Simulation summary

According to DFT (PBEsol), Ga₅AlP₄As₂ [P3m1] (uniaxial strain ∥ [112̄0]: +2%) (remark: without LO-TO splitting) has a highest zone-center phonon of 452 cm⁻¹.
According to AM05, Ca₃HfZr₂N₆ [C2/m] has a hole mass (harmonic mean over directions) of 0.394 m_e.
According to DFT-LDA, Y₃GaAl₂N₆ [P3m1] (remark: doubtful) has a hole mass (harmonic mean over directions) of 2.456 m_e.
According to hybrid DFT (HSE06), Al3GaP2N2 [I4/mmm] has a density of states within about 0.4 eV of the Fermi level of 0.156 states/eV per atom and a highest zone-centre vibration of the computed cell of 525.0 cm⁻¹.